| Compound | Symmetry | Theory | Remark | Result |
|---|---|---|---|---|
| cubic AlCs₂F₆Na | Fm3̄m | DFT (LDA) | - | theoretical bandgap 7.23 eV |
| Al₃CuGe₂Zr₃ | P6̄2m | PET-MAD-S 1.6 (machine-learned potential) | without LO-TO splitting | top zone-centre optical mode 322 cm⁻¹ |